{"compound": "ordered Mg₀.₅Cd₀.₅Te", "space_group": "P4̄m2, tetragonal", "system": "at a pressure of 1.5 GPa", "method": "DFT (r2SCAN)", "a-axis lattice constant [Å]": 4.559, "c [Å]": 6.402, "mass density [g/cm³]": 4.892, "mean nearest-neighbour distance [Å]": 2.773, "shortest Mg–X distance (X in the first shell) [Å]": 2.760, "longest Mg–neighbour distance in the first coordination sphere [Å]": 2.760}
{"compound": "F", "space_group": "I4/m, tetragonal", "system": "at a pressure of 2 GPa", "method": "r²SCAN+D3(BJ)", "remark": "doubtful", "a-axis lattice constant [Å]": 8.614, "c [Å]": 2.829, "mass density [g/cm³]": 2.405, "mean nearest-neighbour distance [Å]": 1.400, "shortest F–X distance (X in the first shell) [Å]": 1.400, "longest F–neighbour distance in the first coordination sphere [Å]": 1.400, "measured": "F2 (solid) at ambient pressure: density 1.9 g/cm³"}